First-principles data

Calculations on IrFeTi$_2$ (space group Fm-3m) with PBEsol yield an a of 6.031 Å, a crystal density of 10.41 g/cc, an avg. NN distance r$_{NN}$ of 2.611 Å and a minimum distance between any two atoms of 2.611 Å.